DFT results

At the r2SCAN level, Ag2BiO3 (space group Pnn2) shows a frequency of the most intense Raman mode of 486 cm⁻¹, an area % of the strongest Raman peak of 46, a scattering efficiency of the strongest Raman line of 71000 ×10⁻⁹ per cm per sr, a total Raman scattering efficiency of 160000 ×10⁻⁹ per cm per sr and an average ion-clamped dielectric constant of 8.43.